HSE06 hybrid DFT predicts that tetragonal RbKMgH$_{4}$ (space group I4mm) (at p = 20 GPa) has a theoretical E$_{gap}$ of 4.9 eV.

MVS gives Mo4S5Se3 (space group Cm) a theoretical E$_{gap}$ of 0.9 eV.